Calculated properties

When BaMnWO6 (P312) is calculated with vdW-DF-C09 (remark: doubtful), the electron effective mass is 3.05 m₀.